Crystal	Symmetry	Case	Theory	Result
Ge5 Mo4 Si3	#6	-	DFT (PBEsol)	lattice parameter a 6.231 Å; unit cell dimension b 3.381 Å; lattice constant c 8.506 Å; conventional-cell β 90.16 °
Sb4Se3S3	-	sheet	DFT-LDA	formation energy -0.23 eV per atom
V2Mn intermetallic	#164	-	SevenNet-l3i5 (machine-learned potential)	bulk modulus B_0 175 GPa
PdNi2 intermetallic	#164	Va_Pd^{0} center, 27-atom cell	DFT (PBE)	mean density of states in a window of roughly ±0.4 eV centred on E_F 1.529 states/eV per atom; spin polarisation near the Fermi level -65.72 %; total magnetic moment per cell 15.4 μ_B; largest local spin magnetic moment μ_spin 0.806 μ_B